Formula & Space group & Case & Method & Remark & Result \\
\hline
2H-molybdenum disulphide & P63/mmc, no. 194 & N-W pair (N_S–W_Mo), 2H polytype, at the measured lattice, charge -1, atom: W with 1 N at 2.01 Å and 5 S at 2.41 to 2.42 Å, part of the defect & r²SCAN & - & ground-state partial charge on tungsten from Bader analysis 1.56 e \\
(NH2 + H)/AlN(10-10) (one Al-NH2 bond per top Al, one N-H bond per top N) & - & W atom (bonded to 6 F, and to N of the surface) of intact adsorbed WF6, surface coverage 1.08 nm⁻² & r2SCAN on r2SCAN+rVV10 geometries & at best metastable, as a reacted form is lower; a bond of the surface opens & initial-state Bader charge of W (no core hole) 3.24 e \\
0.5 ML O(3-fold hollow)/W(110)-(2×1) & - & surface W atom (bonded to 2 O and 10 W, and to N of the adsorbate; 1.0 Å below the adsorbate-free surface's top heavy atom) beside the adsorbed product of the step Ti(NMe2)4 → Ti(NMe2)3* + NMe2*, surface coverage 0.88 nm⁻² & r2SCAN on r2SCAN+rVV10 geometries & the product may have lower forms & initial-state Bader charge of W (no core hole) 0.86 e; Bader charge of W with the core hole (hole charge included) 0.30 e \\
bare α-Al2O3(0001) & - & W atom (bonded to O and 4 Cl, and to O of the surface) of intact adsorbed WOCl4, coverage 0.73 per nm² & r2SCAN on r2SCAN+rVV10 geometries & partly dissociated, with a bond stretched by over 18%; at best metastable, as a reacted form is lower; a bond of the surface opens; less sure, as electrons probably drifted into a level that the hole pulls down & Bader charge of W with the core hole (hole charge included) 2.38 e; adsorbate Bader electron gain in the core-hole state (overstates charge transfer) 0.64 \\
an extra W atom in amorphous HfAl2O5 & - & charge 0, mean over cells' lowest sites & r²SCAN & a learned potential made the glass & QTAIM charge of W 0.93 e; total magnetisation 0.0 Bohr magnetons \\